Relaxed structures from a DFT study of Co(Me-amd)2 adsorbed on Si-terminated CoSi2(111) precovered with 2.0 Me-amd per nm²

They can include metastable forms and reference structures, such as a clean host or a free molecule. Learned potentials proposed many of the starting structures, and made any amorphous part.

A slab (C20Co49H45N10Si96), relaxed in rev-vdW-DF2 with the first 72 atoms held:
220
Lattice="13.1029 0 0 -6.5515 11.3475 0 0 0 32.5" pbc="T T F"
Si 4.368 0 6
Si 10.919 0 6
Si 1.092 1.891 6
Si 7.643 1.891 6
Si -2.184 3.783 6
Si 4.368 3.783 6
Si 1.092 5.674 6
Si 7.643 5.674 6
Si -2.184 7.565 6
Si 4.368 7.565 6
Si -5.46 9.456 6
Si 1.092 9.456 6
Co 2.184 0 6.772
Co 8.735 0 6.772
Co -1.092 1.891 6.772
Co 5.46 1.891 6.772
Co 2.184 3.783 6.772
Co 8.735 3.783 6.772
Co -1.092 5.674 6.772
Co 5.459 5.674 6.772
Co -4.368 7.565 6.772
Co 2.184 7.565 6.772
Co -1.092 9.456 6.772
Co 5.459 9.456 6.772
Si 0 0 7.544
Si 6.551 0 7.544
Si 3.276 1.891 7.544
Si 9.827 1.891 7.544
Si 0 3.783 7.544
Si 6.551 3.783 7.544
Si -3.276 5.674 7.544
Si 3.276 5.674 7.544
Si 0 7.565 7.544
Si 6.551 7.565 7.544
Si -3.276 9.456 7.544
Si 3.276 9.456 7.544
Si 2.184 0 9.088
Si 8.735 0 9.088
Si -1.092 1.891 9.088
Si 5.46 1.891 9.088
Si 2.184 3.783 9.088
Si 8.735 3.783 9.088
Si -1.092 5.674 9.088
Si 5.459 5.674 9.088
Si -4.368 7.565 9.088
Si 2.184 7.565 9.088
Si -1.092 9.456 9.088
Si 5.459 9.456 9.088
Co 0 0 9.861
Co 6.551 0 9.861
Co 3.276 1.891 9.861
Co 9.827 1.891 9.861
Co 0 3.783 9.861
Co 6.551 3.783 9.861
Co -3.276 5.674 9.861
Co 3.276 5.674 9.861
Co 0 7.565 9.861
Co 6.551 7.565 9.861
Co -3.276 9.456 9.861
Co 3.276 9.456 9.861
Si 4.368 0 10.633
Si 10.919 0 10.633
Si 1.092 1.891 10.633
Si 7.643 1.891 10.633
Si -2.184 3.783 10.633
Si 4.368 3.783 10.633
Si 1.092 5.674 10.633
Si 7.643 5.674 10.633
Si -2.184 7.565 10.633
Si 4.368 7.565 10.633
Si -5.46 9.456 10.633
Si 1.092 9.456 10.633
Si -0.001 0.003 12.164
Si 3.276 1.865 12.167
Si 9.806 1.869 12.183
Si 0.025 3.778 12.184
Si 6.539 3.765 12.168
Si -3.273 5.668 12.152
Si 3.284 5.671 12.191
Si 0.023 7.555 12.161
Si 6.522 7.616 12.182
Si -3.274 9.501 12.18
Si 3.282 9.459 12.178
Si -0.033 11.328 12.188
Co 10.923 3.771 12.909
Co 7.625 5.691 12.885
Co -2.169 7.569 12.868
Co 4.388 11.336 12.946
Co 1.111 1.857 12.967
Co 7.595 1.87 12.968
Co 4.373 3.736 12.95
Co 1.113 5.692 12.968
Co 4.337 7.592 13.009
Co 1.112 9.43 12.962
Co -5.455 9.505 12.985
Co 4.336 0.03 13.115
Si 8.728 3.789 13.588
Si 5.452 5.673 13.632
Si -4.36 7.574 13.573
Si -1.074 9.428 13.621
Si 12.003 1.894 13.698
Si 2.178 3.779 13.684
Si -1.102 5.676 13.654
Si 2.191 11.336 13.661
Si 5.453 1.89 13.84
Si 2.175 7.559 13.834
Si 5.475 9.471 13.795
Si 2.167 0.004 13.87
Si -2.194 7.576 15.139
Si 1.057 1.846 15.223
Si 4.333 3.76 15.233
Si 10.89 3.761 15.214
Si 7.657 5.759 15.163
Si 10.977 0.008 15.258
Si 7.621 1.833 15.27
Si 1.014 5.715 15.273
Si 4.347 7.623 15.329
Si 1.098 9.409 15.294
Si -5.482 9.535 15.3
Si 4.295 0.112 15.451
Co 8.705 3.771 15.837
Co -4.366 7.638 15.823
Co -1.228 5.69 15.945
Co 5.439 5.709 15.909
Co -1.111 9.509 15.871
Co 2.199 11.313 15.932
Co -1.101 1.911 16.009
Co 2.134 3.783 15.973
Co 5.546 9.465 16.193
Si 6.591 3.897 16.34
Co 5.444 1.964 16.402
Co 2.108 7.541 16.351
Co 2.061 0.009 16.5
Si 3.302 5.585 16.536
Si -3.222 9.398 16.499
Si 9.795 1.885 16.591
Si -0.088 3.917 16.648
Si 3.326 9.529 16.635
Si 9.662 5.737 16.663
Si -0.168 7.587 16.665
Si 0.011 11.311 16.687
Si 3.198 2.011 16.847
Si 6.681 7.43 16.826
Si 12.746 0.106 17.253
Co 0.895 2.103 17.541
N 5.906 2.217 18.419
H -2.399 4.156 18.422
N 2.079 7.325 18.371
H 4.151 7.447 18.402
H -5.027 9.119 18.427
N 6.665 0.048 18.514
N 9.097 5.483 18.45
N -0.206 7.402 18.486
H -2.265 7.663 18.505
H 1.038 9.549 18.484
N -4.185 11.018 18.486
H 5.294 4.237 18.585
N 2.789 1.925 18.692
N 7.199 6.915 18.669
H 7.032 3.961 18.79
H 4.55 9.781 18.911
N 12.1 0.236 19.044
C 6.03 3.546 19.018
H 3.042 3.964 18.997
C 6.433 1.223 19.12
C 9.88 4.432 19.098
C 0.976 7.227 19.1
C 3.333 7.24 19.098
H 5.869 8.425 19.139
N -0.061 2.342 19.222
C 8.117 6.068 19.167
C -1.452 7.478 19.222
C -4.574 9.789 19.164
C 0.743 10.298 19.223
C 2.704 0.673 19.257
H 9.279 3.521 19.272
H 0.721 4.271 19.353
H 3.509 6.232 19.526
C 3.077 3.038 19.59
H -3.718 9.254 19.615
C 4.667 10.594 19.638
C 12.256 1.404 19.713
C 6.369 7.603 19.658
H 1.662 10.613 19.744
H -1.678 6.542 19.758
H 3.658 10.998 19.826
C 0.046 3.621 19.922
H 3.383 7.975 19.924
H 4.067 2.94 20.048
H -0.918 4.143 19.99
H -1.447 8.311 19.952
H 0.057 9.831 19.952
H -5.315 10.009 19.95
H 5.918 3.56 20.114
H 10.312 4.769 20.053
H 5.601 6.941 20.093
H 2.337 3.097 20.396
H 6.963 8.03 20.481
C 6.827 1.382 20.572
C 1.037 6.98 20.586
H 5.064 10.184 20.587
C 2.915 0.511 20.737
H 7.779 1.937 20.655
C 8.048 5.748 20.652
H 10.397 1.608 20.773
H 1.734 6.162 20.818
H 0.445 3.516 20.95
H 8.406 4.738 20.867
C 11.479 1.602 20.993
H 7.026 5.823 21.037
H 0.054 6.723 20.995
H -3.324 10.838 20.984
H 6.963 0.412 21.06
H 3.674 1.207 21.115
H 6.074 1.942 21.141
H 1.405 7.874 21.117
H 8.673 6.453 21.229
H 1.975 0.717 21.281
H -1.374 2.541 21.494
H 11.654 0.775 21.696

A slab (C20Co49H45N10Si96), relaxed in rev-vdW-DF2 with the first 72 atoms held:
220
Lattice="13.1029 0 0 -6.5515 11.3475 0 0 0 32.5" pbc="T T F"
Si 4.368 0 6
Si 10.919 0 6
Si 1.092 1.891 6
Si 7.643 1.891 6
Si -2.184 3.783 6
Si 4.368 3.783 6
Si 1.092 5.674 6
Si 7.643 5.674 6
Si -2.184 7.565 6
Si 4.368 7.565 6
Si -5.46 9.456 6
Si 1.092 9.456 6
Co 2.184 0 6.772
Co 8.735 0 6.772
Co -1.092 1.891 6.772
Co 5.46 1.891 6.772
Co 2.184 3.783 6.772
Co 8.735 3.783 6.772
Co -1.092 5.674 6.772
Co 5.459 5.674 6.772
Co -4.368 7.565 6.772
Co 2.184 7.565 6.772
Co -1.092 9.456 6.772
Co 5.459 9.456 6.772
Si 0 0 7.544
Si 6.551 0 7.544
Si 3.276 1.891 7.544
Si 9.827 1.891 7.544
Si 0 3.783 7.544
Si 6.551 3.783 7.544
Si -3.276 5.674 7.544
Si 3.276 5.674 7.544
Si 0 7.565 7.544
Si 6.551 7.565 7.544
Si -3.276 9.456 7.544
Si 3.276 9.456 7.544
Si 2.184 0 9.088
Si 8.735 0 9.088
Si -1.092 1.891 9.088
Si 5.46 1.891 9.088
Si 2.184 3.783 9.088
Si 8.735 3.783 9.088
Si -1.092 5.674 9.088
Si 5.459 5.674 9.088
Si -4.368 7.565 9.088
Si 2.184 7.565 9.088
Si -1.092 9.456 9.088
Si 5.459 9.456 9.088
Co 0 0 9.861
Co 6.551 0 9.861
Co 3.276 1.891 9.861
Co 9.827 1.891 9.861
Co 0 3.783 9.861
Co 6.551 3.783 9.861
Co -3.276 5.674 9.861
Co 3.276 5.674 9.861
Co 0 7.565 9.861
Co 6.551 7.565 9.861
Co -3.276 9.456 9.861
Co 3.276 9.456 9.861
Si 4.368 0 10.633
Si 10.919 0 10.633
Si 1.092 1.891 10.633
Si 7.643 1.891 10.633
Si -2.184 3.783 10.633
Si 4.368 3.783 10.633
Si 1.092 5.674 10.633
Si 7.643 5.674 10.633
Si -2.184 7.565 10.633
Si 4.368 7.565 10.633
Si -5.46 9.456 10.633
Si 1.092 9.456 10.633
Si 6.559 0.033 12.182
Si 3.272 1.883 12.167
Si 9.828 1.906 12.19
Si -0.014 3.765 12.177
Si 6.578 3.796 12.173
Si -3.269 5.666 12.182
Si 3.267 5.667 12.168
Si -0.029 7.561 12.179
Si 6.588 7.556 12.175
Si -3.287 9.458 12.184
Si 3.281 9.475 12.165
Si -6.532 11.319 12.185
Co 4.367 0.003 12.928
Co 10.934 0.012 12.932
Co 1.093 1.885 12.94
Co 4.373 3.778 12.906
Co 1.082 5.649 12.929
Co 4.385 7.577 12.899
Co 1.083 9.466 12.933
Co 7.653 1.925 12.989
Co -2.185 3.787 12.975
Co 7.691 5.672 13.019
Co -2.225 7.571 12.967
Co 7.657 9.427 12.997
Si 5.461 5.674 13.574
Si 2.182 7.57 13.585
Si 8.751 0.006 13.661
Si -1.077 1.88 13.733
Si 5.449 1.895 13.695
Si 2.191 3.758 13.705
Si -1.089 5.694 13.718
Si -1.089 9.468 13.691
Si 5.459 9.46 13.699
Si -4.366 11.336 13.713
Si 8.757 3.783 13.816
Si 8.723 7.57 13.848
Si 4.345 0.01 15.227
Si 1.114 1.834 15.239
Si 4.345 3.75 15.2
Si 1.14 5.612 15.214
Si 4.365 7.568 15.201
Si 4.408 11.338 15.249
Si 7.618 1.936 15.304
Si -2.124 3.771 15.257
Si 7.669 5.673 15.335
Si -2.195 7.627 15.258
Si 7.579 9.432 15.34
Si 1.099 9.458 15.252
Co 5.453 5.64 15.801
Co 2.196 7.504 15.828
Co 8.722 0.033 15.929
Co 5.371 1.894 16.009
Co 2.236 3.663 16.037
Co -1.079 9.464 15.999
Co 5.385 9.452 15.997
Co -4.401 11.301 16.014
Co -1.018 1.889 16.065
Co -1.007 5.798 16.058
Co 8.823 3.807 16.258
Co 8.688 7.546 16.354
Si -3.123 5.702 16.529
Si 3.299 5.655 16.501
Si 6.531 0.025 16.643
Si 9.9 1.781 16.574
Si 6.53 3.795 16.616
Si -3.22 9.519 16.624
Si -0.023 3.921 16.667
Si 6.411 7.53 16.671
Si 3.139 9.392 16.709
Si 0.153 7.7 16.823
Si -6.544 11.343 16.928
Si 3.263 1.653 17.03
Co 0.976 2.369 17.749
N 8.944 3.714 18.29
H -2.072 3.863 18.321
N 6.662 3.812 18.43
N 8.665 7.227 18.363
H -2.399 7.637 18.445
H 7.676 9.326 18.363
N 6.374 7.109 18.453
H 4.304 7.32 18.48
N 2.548 9.478 18.511
H 4.602 3.926 18.553
N 0.687 7.977 18.647
H 4.228 10.707 18.61
H -2.423 10.728 18.761
N 6.64 11.068 18.769
N 3.378 1.318 18.923
C 7.85 3.607 19.022
C 10.209 3.578 18.989
H 1.33 5.104 18.959
H -0.565 6.36 19.034
N 2.163 3.213 19.105
C 7.562 6.99 19.067
C -3.208 7.363 19.13
C 5.452 3.658 19.196
C 5.125 7.146 19.192
C 1.561 8.856 19.179
C 7.302 9.87 19.234
C 3.377 10.436 19.25
H 10.393 2.534 19.3
N -0.084 1.926 19.37
H 9.374 0.016 19.483
C 4.152 0.224 19.471
H 5.335 2.618 19.52
H 2.994 5.116 19.541
H 5.221 0.485 19.614
C 2.036 4.569 19.603
H -2.914 6.43 19.643
C -0.1 7.183 19.598
C -0.165 0.663 19.705
C 2.966 2.345 19.689
H 4.916 6.204 19.718
H 6.633 9.211 19.804
H -0.43 3.905 19.945
H 10.259 4.236 19.875
H 5.109 7.969 19.932
H -3.295 8.164 19.892
H -4.927 10.12 19.866
H 5.44 4.309 20.087
H -0.904 7.771 20.069
H 3.779 10.001 20.178
C -0.372 2.911 20.4
H 0.53 6.754 20.392
H -2.815 11.221 20.432
H 7.424 2.138 20.503
C 7.855 3.154 20.462
C 7.63 6.695 20.542
H 1.673 4.629 20.646
C 1.407 9.201 20.648
H 8.432 5.977 20.761
H 1.588 10.271 20.809
H -1.325 2.718 20.919
H 8.859 3.112 20.891
H 6.683 6.289 20.917
H 0.402 8.976 21.015
C 12.605 0.249 21.12
C 3.37 2.466 21.138
H 7.229 3.792 21.101
H 7.855 7.611 21.115
H 0.417 2.936 21.174
H 5.974 10.51 21.224
H 2.129 8.649 21.274
H 11.647 0.694 21.432
H 4.306 1.942 21.361
H 3.48 3.518 21.431
H 0.265 0.61 21.831
H 2.58 2.03 21.775

A slab (C20Co49H45N10Si96, net moment 1 μB), relaxed in rev-vdW-DF2 with the first 72 atoms held:
220
Lattice="13.1029 0 0 -6.5515 11.3475 0 0 0 32.5" pbc="T T F"
Si 4.368 0 6
Si 10.919 0 6
Si 1.092 1.891 6
Si 7.643 1.891 6
Si -2.184 3.783 6
Si 4.368 3.783 6
Si 1.092 5.674 6
Si 7.643 5.674 6
Si -2.184 7.565 6
Si 4.368 7.565 6
Si -5.46 9.456 6
Si 1.092 9.456 6
Co 2.184 0 6.772
Co 8.735 0 6.772
Co -1.092 1.891 6.772
Co 5.46 1.891 6.772
Co 2.184 3.783 6.772
Co 8.735 3.783 6.772
Co -1.092 5.674 6.772
Co 5.459 5.674 6.772
Co -4.368 7.565 6.772
Co 2.184 7.565 6.772
Co -1.092 9.456 6.772
Co 5.459 9.456 6.772
Si 0 0 7.544
Si 6.551 0 7.544
Si 3.276 1.891 7.544
Si 9.827 1.891 7.544
Si 0 3.783 7.544
Si 6.551 3.783 7.544
Si -3.276 5.674 7.544
Si 3.276 5.674 7.544
Si 0 7.565 7.544
Si 6.551 7.565 7.544
Si -3.276 9.456 7.544
Si 3.276 9.456 7.544
Si 2.184 0 9.088
Si 8.735 0 9.088
Si -1.092 1.891 9.088
Si 5.46 1.891 9.088
Si 2.184 3.783 9.088
Si 8.735 3.783 9.088
Si -1.092 5.674 9.088
Si 5.459 5.674 9.088
Si -4.368 7.565 9.088
Si 2.184 7.565 9.088
Si -1.092 9.456 9.088
Si 5.459 9.456 9.088
Co 0 0 9.861
Co 6.551 0 9.861
Co 3.276 1.891 9.861
Co 9.827 1.891 9.861
Co 0 3.783 9.861
Co 6.551 3.783 9.861
Co -3.276 5.674 9.861
Co 3.276 5.674 9.861
Co 0 7.565 9.861
Co 6.551 7.565 9.861
Co -3.276 9.456 9.861
Co 3.276 9.456 9.861
Si 4.368 0 10.633
Si 10.919 0 10.633
Si 1.092 1.891 10.633
Si 7.643 1.891 10.633
Si -2.184 3.783 10.633
Si 4.368 3.783 10.633
Si 1.092 5.674 10.633
Si 7.643 5.674 10.633
Si -2.184 7.565 10.633
Si 4.368 7.565 10.633
Si -5.46 9.456 10.633
Si 1.092 9.456 10.633
Si 6.563 0.02 12.18
Si 3.3 1.873 12.178
Si 9.828 1.883 12.178
Si -0.032 3.779 12.176
Si 6.557 3.783 12.177
Si -3.265 5.697 12.187
Si 3.281 5.691 12.174
Si 6.563 7.545 12.185
Si -0.007 7.57 12.175
Si -3.279 9.463 12.18
Si 3.254 9.455 12.18
Si 6.553 11.34 12.175
Co 1.102 1.894 12.903
Co 4.368 3.792 12.912
Co 1.081 5.664 12.905
Co 7.633 9.45 12.935
Co 4.375 11.332 12.943
Co 7.654 1.916 12.976
Co 10.879 3.792 12.972
Co 7.663 5.646 12.966
Co -2.173 7.601 12.966
Co 4.384 7.584 12.956
Co 1.058 9.457 12.971
Co -2.161 11.322 12.974
Si -1.089 1.89 13.65
Si 2.187 0.002 13.681
Si 8.737 0 13.67
Si 5.46 1.901 13.686
Si 2.186 3.785 13.672
Si -1.094 5.677 13.693
Si 5.458 5.675 13.701
Si 2.18 7.557 13.653
Si 8.731 7.566 13.71
Si 8.734 3.772 13.828
Si -1.09 9.466 13.823
Si 5.461 9.461 13.76
Si 1.12 1.908 15.189
Si 4.347 3.794 15.2
Si 1.087 5.637 15.187
Si 7.616 9.456 15.218
Si 7.67 1.913 15.312
Si 10.876 3.765 15.292
Si 7.651 5.61 15.263
Si -2.167 7.602 15.258
Si 4.374 7.598 15.26
Si 1.034 9.467 15.306
Si -2.138 11.325 15.3
Si 4.393 11.329 15.261
Co -1.073 1.903 15.914
Co 2.161 7.559 15.916
Co 2.195 11.331 15.934
Co 2.211 0 15.973
Co 5.466 1.9 15.964
Co 2.183 3.783 15.988
Co -1.109 5.656 15.999
Co 5.448 5.697 16.012
Co 8.704 7.553 16.022
Co 5.492 9.496 16.152
Co 8.716 3.775 16.351
Co -1.101 9.428 16.366
Si 0.06 0.117 16.598
Si 3.279 1.908 16.632
Si -3.235 5.748 16.595
Si 3.253 5.682 16.617
Si 0.068 7.441 16.617
Si -3.381 9.458 16.599
Si 6.585 0.046 16.743
Si 9.871 1.823 16.702
Si 0.015 3.771 16.659
Si 6.407 3.79 16.66
Si 6.552 7.511 16.687
Si 3.264 9.455 16.664
N 5.865 8.722 18.045
H -5.308 9.531 18.323
N 8.852 3.941 18.367
H 7.563 5.598 18.423
H -2.185 7.483 18.37
N 3.555 8.824 18.429
N -1.19 9.337 18.391
N 10.065 1.988 18.504
N 6.457 0.008 18.569
H 10.974 0.121 18.578
H 7.305 1.9 18.647
C 4.735 8.39 18.807
H 1.545 9.15 18.834
C 6.919 9.274 18.933
C 9.565 3.084 19.097
C 8.187 5.013 19.111
C -1.792 8.204 19.096
H 2.987 4.677 19.246
C -0.674 10.29 19.156
C 10.775 0.962 19.257
C 6.975 1.123 19.347
H 4.002 3.23 19.283
C 2.393 8.633 19.298
H 3.755 1.06 19.397
H 2.128 7.569 19.397
H 6.554 10.187 19.436
H 11.746 1.324 19.646
H 8.908 5.71 19.58
H 0.67 5.367 19.678
H -1.056 7.672 19.727
H -2.635 8.526 19.736
H 7.241 8.537 19.689
C 3.275 3.814 19.864
H 7.529 4.605 19.901
H 7.836 0.828 19.971
H 6.195 1.57 19.99
H 5.836 7 20.017
C 4.891 7.557 20.047
H -3.815 11.115 20.041
H 10.172 0.587 20.104
H 4.066 6.834 20.116
C 3.103 0.786 20.245
C 2.072 3.012 20.239
H 2.591 9.064 20.295
N 1.988 1.684 20.37
C 9.789 3.307 20.565
N 0.902 3.514 20.657
C 0.609 4.924 20.691
C -0.675 10.156 20.658
H 3.772 4.188 20.779
H 10.072 4.353 20.75
H 10.58 2.661 20.959
H -0.421 5.072 21.047
H 4.876 8.173 20.963
H -0.072 9.284 20.957
H -1.691 9.983 21.041
H 8.864 3.121 21.14
H 3.716 0.755 21.169
H -0.267 11.041 21.153
Co 0.449 1.859 21.442
H 1.285 5.493 21.363
H -5.215 10.015 21.698
N 0.104 0.216 22.329
C -5.86 10.267 22.55
H 6.48 9.469 22.632
N -0.939 2.056 22.744
H -1.632 4.005 22.967
C 12.361 0.806 23.178
C -1.58 3.071 23.542
H -5.236 10.23 23.465
H 10.487 2.797 23.819
C 11.801 0.209 24.434
H 5.188 10.463 24.359
H -1.028 3.288 24.477
H 10.8 0.607 24.647
H 12.443 0.449 25.299

A slab (C20Co49H45N10Si96, net moment 1 μB), relaxed in rev-vdW-DF2 with the first 72 atoms held:
220
Lattice="13.1029 0 0 -6.5515 11.3475 0 0 0 37.5" pbc="T T F"
Si 4.368 0 6
Si 10.919 0 6
Si 1.092 1.891 6
Si 7.643 1.891 6
Si -2.184 3.783 6
Si 4.368 3.783 6
Si 1.092 5.674 6
Si 7.643 5.674 6
Si -2.184 7.565 6
Si 4.368 7.565 6
Si -5.46 9.456 6
Si 1.092 9.456 6
Co 2.184 0 6.772
Co 8.735 0 6.772
Co -1.092 1.891 6.772
Co 5.46 1.891 6.772
Co 2.184 3.783 6.772
Co 8.735 3.783 6.772
Co -1.092 5.674 6.772
Co 5.459 5.674 6.772
Co -4.368 7.565 6.772
Co 2.184 7.565 6.772
Co -1.092 9.456 6.772
Co 5.459 9.456 6.772
Si 0 0 7.544
Si 6.551 0 7.544
Si 3.276 1.891 7.544
Si 9.827 1.891 7.544
Si 0 3.783 7.544
Si 6.551 3.783 7.544
Si -3.276 5.674 7.544
Si 3.276 5.674 7.544
Si 0 7.565 7.544
Si 6.551 7.565 7.544
Si -3.276 9.456 7.544
Si 3.276 9.456 7.544
Si 2.184 0 9.088
Si 8.735 0 9.088
Si -1.092 1.891 9.088
Si 5.46 1.891 9.088
Si 2.184 3.783 9.088
Si 8.735 3.783 9.088
Si -1.092 5.674 9.088
Si 5.459 5.674 9.088
Si -4.368 7.565 9.088
Si 2.184 7.565 9.088
Si -1.092 9.456 9.088
Si 5.459 9.456 9.088
Co 0 0 9.861
Co 6.551 0 9.861
Co 3.276 1.891 9.861
Co 9.827 1.891 9.861
Co 0 3.783 9.861
Co 6.551 3.783 9.861
Co -3.276 5.674 9.861
Co 3.276 5.674 9.861
Co 0 7.565 9.861
Co 6.551 7.565 9.861
Co -3.276 9.456 9.861
Co 3.276 9.456 9.861
Si 4.368 0 10.633
Si 10.919 0 10.633
Si 1.092 1.891 10.633
Si 7.643 1.891 10.633
Si -2.184 3.783 10.633
Si 4.368 3.783 10.633
Si 1.092 5.674 10.633
Si 7.643 5.674 10.633
Si -2.184 7.565 10.633
Si 4.368 7.565 10.633
Si -5.46 9.456 10.633
Si 1.092 9.456 10.633
Si 13.098 0.005 12.179
Si 3.288 1.909 12.18
Si 9.829 1.883 12.176
Si 0.022 3.762 12.177
Si 6.554 3.774 12.178
Si 3.28 5.674 12.176
Si 9.796 5.67 12.177
Si 0.004 7.583 12.173
Si 6.562 7.587 12.186
Si 3.286 9.436 12.185
Si -3.282 9.46 12.175
Si -0.022 11.345 12.18
Co 7.651 1.875 12.942
Co -2.174 3.784 12.905
Co 1.089 5.684 12.908
Co -2.194 7.555 12.907
Co 4.356 11.341 12.935
Co 1.115 1.863 12.973
Co 4.38 3.807 12.973
Co 7.604 5.681 12.971
Co 4.388 7.537 12.966
Co -5.449 9.491 12.964
Co 1.106 9.474 12.955
Co -2.217 11.346 12.972
Si -1.09 1.892 13.681
Si 5.462 1.89 13.669
Si 2.184 3.792 13.67
Si 8.738 3.78 13.655
Si -1.091 5.674 13.674
Si -4.369 7.567 13.692
Si 2.181 7.566 13.697
Si -1.096 9.447 13.66
Si 5.455 9.457 13.708
Si 2.187 0.007 13.822
Si 8.735 0.002 13.76
Si 5.46 5.663 13.826
Si 10.889 -0.001 15.219
Si -2.158 3.794 15.191
Si 1.068 5.688 15.193
Si -2.186 7.525 15.191
Si 4.313 0.003 15.305
Si 1.139 1.864 15.297
Si 7.667 1.87 15.26
Si 4.402 3.804 15.308
Si 7.599 5.652 15.292
Si 4.376 7.5 15.262
Si -5.443 9.492 15.257
Si 1.094 9.483 15.26
Co 5.47 1.872 15.932
Co 2.195 3.793 15.939
Co 8.75 3.788 15.923
Co -1.114 9.442 15.926
Co -1.063 1.892 15.974
Co -1.093 5.669 15.993
Co 8.717 7.545 15.994
Co 2.17 7.584 16.006
Co 5.427 9.444 16.02
Co 8.762 0.034 16.15
Co 5.443 5.666 16.353
Co -4.373 11.316 16.362
Si 12.997 0.001 16.597
Si 9.886 2 16.601
Si 0.021 3.803 16.617
Si -3.267 5.659 16.646
Si 3.133 5.679 16.643
Si -0.02 7.559 16.644
Si 6.592 7.639 16.595
Si -3.21 9.329 16.62
Si 6.535 0.001 16.664
Si 3.308 1.938 16.726
Si 6.594 3.71 16.715
Si 3.273 9.397 16.679
N 2.573 10.59 18.035
H 11.055 0.038 18.336
H 7.64 9.384 18.348
N 5.553 5.827 18.371
H 4.273 7.492 18.407
N 0.267 10.717 18.43
N -4.5 11.253 18.39
N 3.127 1.935 18.544
N 6.755 3.868 18.521
H 7.721 2.029 18.589
H 3.987 3.823 18.637
C 1.439 10.253 18.794
H -1.734 11.088 18.859
C 3.617 11.14 18.935
C 2.523 0.89 19.142
C 6.239 4.958 19.113
C 4.89 6.908 19.103
C -5.093 10.107 19.084
H -1.058 3.777 19.192
C 7.443 2.834 19.284
C 3.585 3.072 19.327
C -0.896 10.533 19.301
H 9.802 0.71 19.427
H -1.754 5.996 19.428
H -1.187 9.475 19.371
H -0.588 2.105 19.498
H 5.614 7.603 19.569
H -2.76 7.418 19.703
H -4.352 9.583 19.714
H -5.953 10.402 19.714
H 3.92 10.405 19.699
H 8.368 3.21 19.758
H 2.756 3.545 19.882
H 4.224 6.511 19.892
H 4.381 2.789 20.038
C -0.819 3.064 19.995
H 0.783 8.61 19.99
H 2.545 8.853 19.989
C 1.579 9.371 19.999
H 6.789 2.404 20.065
C -2.153 6.648 20.216
H -0.68 10.929 20.308
H 0.099 3.431 20.5
C 2.447 0.895 20.648
C 6.406 5.159 20.592
H -1.291 7.145 20.706
H 6.671 6.204 20.807
N 11.17 2.967 20.899
H 1.49 9.938 20.943
H 12.282 0.484 20.979
H 1.828 1.737 20.996
H 7.197 4.528 21.008
H 3.451 1.039 21.079
H 5.463 4.947 21.127
N -2.931 5.87 21.149
H -4.523 11.319 21.054
H -3.531 8.458 21.64
C 10.938 1.973 21.755
Co 9.985 4.11 21.808
C 11.735 0.712 21.903
C 9.385 6.364 22.104
H 4.535 11.206 22.151
H 7.999 7.997 22.346
C -4.019 7.807 22.377
N 9.897 2.347 22.514
H 12.473 0.814 22.718
N 8.916 5.322 22.803
H -3.669 8.093 23.382
H 9.287 0.551 23.458
C 9.452 1.622 23.675
H 7.221 6.118 23.797
H 8.496 2.039 24.021
C 8.081 5.443 23.967
H 7.677 4.457 24.232
H 10.166 1.684 24.521
H 8.631 5.823 24.852
